BaSrTe2 (R3m)
functional: PBEsol+D3(BJ)
remark: doubtful: it includes the strain energy of another functional's geometry
structural energy difference relative to the P4/mmm form: 36.55 meV/atom

Sr₂CdO₃ (Imm2)
functional: DSH
calculated smallest direct gap: 4.419 eV

BaAu₂O₂ (I4₁/amd)
functional: r²SCAN
ρ_calc: 9.773 g/cm3
average nearest-neighbor distance: 2.148 Å
lattice parameter a: 6.005 Å
c-axis lattice parameter: 10.62 Å
mean distance between the gold site and the 2 closest atoms: 2.032 Å

Ti₂Ta₅Mo (I4/mmm)
functional: optB88-vdW
average volume per atom: 17.4 Å³/atom

InGa₄N₂As₃ (R3m)
functional: SevenNet-0 (machine-learned potential)
average volume per atom: 19.9 Å³/atom

AlGe₃C₃N (Pm)
functional: GGA-PBEsol
speed of sound (longitudinal, polycrystalline): 8.395 km s⁻¹
isotropic aggregate V_S: 5.135 km s⁻¹
elastic Debye temperature θ_D: 744.7 K

SrNiAgGa (R3m)
functional: r²SCAN
calculated band-gap energy: 0.00 eV

YLu₃B₄ (Cm)
functional: HSE06
calculated band-gap energy: 0.00 eV